First-principles data

We ran PET-OMat-S (machine-learned potential) on an As atom occupying a Ge lattice site (site 1 of 5) in CGe₅Si₆ (P3m1) (1 out of 15) and found that its substitutional energy is 0.17 eV.